First-principles data

| Compound | Symmetry | Case | Theory | Theoretical excess of its least direct gap over that gap [eV] | Density-of-states mass of the n side's electrons [mₑ] |
|---|---|---|---|---|---|
| Sr₂SbH | P4/mmm | donors: 5, acceptors: 5, bias: 0.3, permittivity: 16.5 | HSE06 with spin-orbit coupling | 0.53 | 0.38 |
| calcium trisulfide | Aea2 | plane: (0 0 1), donors: 10, acceptors: 10, bias: 0.3, permittivity: 9.74 | HSE06 with spin-orbit coupling | 0.00 | 1.00 |
| chalcopyrite zinc germanium phosphide | I4̄2d | donors: 5, acceptors: 5, bias: 0.7 | HSE06 with spin-orbit coupling | 0.17 | 0.95 |
| LiSi₂P₃ | Cmc2₁ | plane: (0 0 1), donors: 10, acceptors: 10, bias: 0.3, permittivity: 2.9 | HSE06 with spin-orbit coupling | 0.23 | 1.17 |